First-principles data

Compound & Space group & Case & Functional & Remark & Formation energy [eV] \\
\hline
SnGeSi14 & I-4m2 & neutral Si vacancy (next to 4 Si), 32-atom cell, from the pure elements & hybrid DFT (HSE06) & doubtful: it includes the strain energy of another functional's geometry & 4.07 \\